First-principles data

beta-GaCuO2 (-0.5% biaxial strain in the (100) plane) was studied in DFT-PBEsol, where its lowest optical phonon at the zone centre (negative if imaginary) equals 58.99 cm⁻¹.
Within PBE+D3(BJ), ReMoS4 (P-3m1, No. 164) (at 1 GPa) is found to have a density of states within about 0.4 eV of the Fermi level of 0.441 states/eV per atom.